DFT results

When InGaB3Sb5 [Cm, #8] is calculated with r²SCAN, the density of states within about 0.4 eV of the Fermi level is 0.079 states/eV per atom.